Compound	Space group	Theory	Phonon-assisted absorption coefficient 0.2 eV above the gap at 300 K [per cm]	Phonon-assisted absorption coefficient 0.2 eV above the gap at 10 K [per cm]
SrPb(BO<sub>3</sub>)<sub>2</sub>	R-3, #148	perturbation theory for phonon-assisted absorption (PBEsol, moved to r²SCAN's band edges)	1360.2	756.8